Computed values

DFT (r2SCAN) predicts that TmNiGa4(100) in Cmcm (terminated by TmNiGa4 over TmNiGa4) has a work function φ of 4.3 eV.
DFT (r2SCAN) gives scheelite-type NaReO4(112) (terminated by O over O, O and O) a computed surface band gap of 4.07 eV.
DFT (r2SCAN) gives Ba2Sn(001) in Pnma (terminated by Ba over Sn) a surface energy of 0.5 J/m2.
DFT (r2SCAN) gives perovskite-type LuRh3B(110) (terminated by a half-occupied layer of Rh over LuRhB) a work function φ of 4.2 eV.
DFT (r2SCAN) predicts that Zn4P6N12Te(100) in I-43m (terminated by a half-occupied layer of P over 2 Zn) has a computed surface band gap of 1.49 eV.
hybrid DFT (HSE06) gives AuInSe2(103) in I-42m (terminated by Se over In, from the bulk band edges) an ionization potential (IP) of 6.3 eV.
r²SCAN+rVV10 with HSE06 band edges predicts that Li_Cd in ordered Mg0.5Cd0.5Se in R3m (remark: further charges may be stable) has a 300 K emission peak width (FWHM) for capture of a CBM electron by the 0 charge state of 0.42 eV.
r²SCAN+rVV10 gives ordered Mg0.75Hg0.25Se(110) in P-43m (terminated by Mg2Se2 over MgHgSe2, from the bulk band edges) an ionization potential (IP) of 6.2 eV.
r²SCAN with HSE06 band edges gives F on O's site in Ba2InNbO6 in Fm-3m (remark: further charges may be stable) an unpaired electron number in the q = +1 state of 0.00 and an unpaired electron number in the q = 0 state of 1.
DD-RSH-CAM predicts that H_i in Ba5SrO6 in C2/m has a (-/+) defect level above the top of the valence band of 3.83 eV and a (-/+) defect level below the bottom of the conduction band of 0.95 eV.
hybrid DFT (HSE06) predicts that Bi2GeTe4(0001) in R-3m (terminated by Te over Bi, from the bulk band edges) has an ionization potential (IP) of 5.2 eV.
hybrid DFT (HSE06) gives Na_Ga in hexagonal GaN a 300 K emission peak width (FWHM) for capture of a CBM electron by the -1 charge state of 0.43 eV.
DFT (r2SCAN) gives CaPtAl(101) in Pnma (terminated by Ca over Pt) an outward relaxation of surface Ca atoms relative to the slab center of 0.12 Å.
r²SCAN with HSE06 band edges gives Ag_Cd in AgCuCdSiSe4 in I-4 (defect formation energy minimized over growth conditions) a defect formation energy E^f for a mid-gap Fermi level of 0.18 eV.
DFT (r2SCAN) predicts that a randomly mixed alloy of Ti0.875Ir0.125O2 in Pbca has a ΔEf of -3.0 eV atom⁻¹.
DFT (r2SCAN) predicts that Sc3C(0001) in R-3m (terminated by a half-occupied layer of C over Sc) has an outward relaxation of surface C atoms relative to the slab center of -2.80 Å.